First-principles data

DFT-HSE06 predicts that a neutral B interstitial in Hf4Zr3N8 (C2/m) (30-atom cell) has a D(E) averaged from about 0.4 eV below to about 0.4 eV above EF of 0.203 states/eV per atom.
rev-vdW-DF2 gives monoclinic GaIn5Se3S3 (Cm) an electron effective mass m* of 0.12 m₀.